Simulation summary

According to r2SCAN+D3(BJ), Rb2Na2TiSe4 (C222) has a volume of 32.9 Å^3/atom.